DFT results

Formula  Symmetry  Case  Method  Remark  Result
Rb3NaW2O8  P-3m1, no. 164  vanadium on the tungsten site, on 1 of 6 sublattice sites  r²SCAN+rVV10  -  substitution energy 1.8 eV
Mg2C3  C2/m, no. 12  lithium on the magnesium site (LiMg), on 1 of 24 sublattice sites  HSE06  doubtful: it includes the strain energy of another functional's geometry  substitution energy 1.0 eV
Mg3Y3CuZnGa  P3, no. 143  neutral carbon at an interstitial site (C_i), 27-atom supercell  r2SCAN  -  largest shift of a host atom 0.187 Å
Ti2MnPt2PdAl2  P-4m2, no. 115  neutral platinum-on-palladium antisite defect (PtPd), 32-atom cell, chemical potentials of the pure elements  optB88-vdW  doubtful: it includes the strain energy of another functional's geometry  formation energy -0.3 eV
LaOBr  -  slab model of the (101) surface, roughly 14 Å in thickness, outermost La sites occupied by Bi  r2SCAN  -  ionization energy 5.7 eV
TaNiAl2  P4/mmm  (110) surface, 6.0 Å film  r2SCAN  -  computed band gap 0.0 eV
Ga2Al2P3Sb  P3m1, no. 156  germanium on the aluminum site (GeAl) (next to 3 P and 1 Sb), with 12.5% germanium  PBEsol  -  computed gap between filled and empty levels 0.000 eV
Gd3CuO6  P-1, no. 2  -  r2SCAN  doubtful  hole mass (harmonic mean over directions) 1.377 m_e
CeCo12B6  R-3m, no. 166  neutral cobalt vacancy defect (VCo) (4-fold site), 38-atom cell, chemical potentials of the pure elements  PET-OMat-S (machine-learned potential)  -  formation energy 2.4 eV
ScInN2  P3m1, no. 156  (11-20)-oriented surface, thickness t = 8.9 Å  HSE06  -  electron affinity 3.0 eV
Co3AuSn2  P-3m1, no. 164  -  PBEsol+SOC  -  density of states within about 0.2 eV of the Fermi level 0.795 states/eV per atom; largest spin moment on one atom 0.858 μB; largest orbital moment on one atom, in size 0.046 μB
Mo3S5Te  Cm, no. 8  -  r²SCAN+SOC  -  hole mass (harmonic mean over directions) 0.941 m_e
mitrofanovite Pt3Te4  R-3m, no. 166  -  HSE06+D3(BJ)  -  density of states within about 0.4 eV of the Fermi level 0.259 states/eV per atom
Mo9Pt2Ag  P2/m, no. 10  neutral silver-on-platinum antisite defect (AgPt), 24-atom supercell  r2SCAN  -  mean outward shift of the defect site's first shell of neighbours 0.011 Å; largest shift of a host atom 0.014 Å
Mg2GaGe  P21/m  neutral Ga interstitial, 32-atom cell  LDA  -  density of states within about 0.4 eV of the Fermi level 0.295 states/eV per atom
YRuGa3  Pm-3m, no. 221  -  HISS  -  density of states within about 0.4 eV of the Fermi level 0.309 states/eV per atom
tetragonal PtS  -  silver on the platinum site (AgPt), on 1 of 16 sublattice sites  HSE06  doubtful  net spin moment of the cell 0.999 μB
ScIn2GaN4  Cm  (010) surface, 6.4 Å film  PBEsol  -  surface energy 1.8 J/m²
AlB2N3  P-4m2  Si substituting for B (site 2 of 2), 25% Si  AM05  -  computed widest gap near the Fermi level 2.135 eV; computed gap between filled and empty levels 0.000 eV
In2Al3As3Sb2  Imm2, no. 44  phosphorus on the antimony site (PSb) (next to 4 Al), on 1 of 10 sublattice sites  HSE06  -  computed widest gap near the Fermi level 1.067 eV; computed gap between filled and empty levels 1.067 eV
W2MoSe2Te4  P-6m2, no. 187  niobium on the molybdenum site (NbMo), on 1 of 4 sublattice sites  HSE06  doubtful  computed widest gap near the Fermi level 0.727 eV; net spin moment of the cell 0.000 μB; largest spin moment on one atom 0.000 μB
CuBiHfS4  Imma  Zr substituting for Hf, 1 in 4  r2SCAN  -  lattice constant a 7.505 Å; lattice constant b 7.598 Å; lattice constant c 10.90 Å; mean distance from the doped site to its 6 nearest neighbours 2.598 Å; change in volume per atom 0.202 %
IrCo2Ni2Al5  P4mm, no. 99  (110)-oriented surface, thickness t = 8.2 Å  HSE06  -  magnetic moment 0.2 μB per atom
Zr3CoNi2Al3  -  slab model of the (10-10) surface, approximately 12 Å thick, indexed in the unit cell of the ordered structure  r2SCAN  -  work function 3.7 eV
SrPtZn  P6_3/mmc, no. 194  (11-20)-oriented surface, thickness t = 8.7 Å  HSE06  doubtful  density of states within about 0.2 eV of the Fermi level 0.268 states/eV per atom
Ir2NiO6  P42/mnm  (001) surface, 4.6 Å film  HSE12s  doubtful  ionization energy 6.1 eV
Y5CuIn4  P4/mmm  -  r2SCAN  -  volume 25 Å³ per atom
Zr3Nb2CN4  Cm  neutral N vacancy (site 1 of 4), 30-atom cell, from the pure elements  r²SCAN+SOC  doubtful: it includes the strain energy of another functional's geometry  formation energy 2.5 eV
NbPd  C2/m, no. 12  (100)-oriented surface, thickness t = 4.5 Å  r2SCAN  -  surface energy 1.8 J/m²
HfTi3C2N2  R3m  -  optB86b-vdW  doubtful: it includes the strain energy of another functional's geometry  formation energy -1.5 eV per atom
Zr6SnBi2  P-62m, no. 189  -  MACE-MPA-0 (machine-learned potential)  -  elastic constant C44 64.12 GPa; Poisson's ratio (Hill average) 0.300; longitudinal speed of sound in a polycrystal 4.389 km/s; transverse speed of sound in a polycrystal 2.348 km/s; elastic Debye temperature 273.0 K
VNi6Si  P4/mmm, no. 123  -  WC  doubtful: the average over energy may be far from the value at the Fermi level itself, and can even change the other way  density of states within about 0.4 eV of the Fermi level 0.851 states/eV per atom